Simulation summary

(101) surface of α-cristobalite SiO₂ with 4.9 Q³ silanols per nm², reaction O-GaEt2* + N2O → O-GaEt(OEt)* + N2 (oxidant's insertion; following O-H* + GaEt3 → O-GaEt2* + C2H6; the grafted Ga is bonded to one O and one OH of the surface), computational cell spanning 1.63 nm^2 | transition-state theory on RPBE//r2SCAN+rVV10 (remark: not checked against measurements) | log10(r/s⁻¹) per free site from the gas at 1 Torr and 100 °C -21.3 | log10(r/s⁻¹) per free site from the gas at 1 Torr and 200 °C -16.1 | log10(r/s⁻¹) per free site from the gas at 1 Torr and 300 °C -12.6 | log10(r/s⁻¹) per free site from the gas at 1 Torr and 400 °C -10.2